1. Si(100)-(2×1), with one H on each dimer atom, then modified (H replaced by Br: 3.4 per nm²), recoil ejection of SiBr from the surface, kick along the outward normal to the group SiBr as a whole, which has 3 Si-Si bonds to the surface and whose Si lies 2.07 Å below the highest atom, 1.18 nm² cell at 0 K: RPBE on r²SCAN geometries (remark: the same calculation in r2SCAN missed its lab check on differences between elements' cohesive energies) frozen-atom removal energy (to take neutral SiBr far away with every atom frozen) 5.64 eV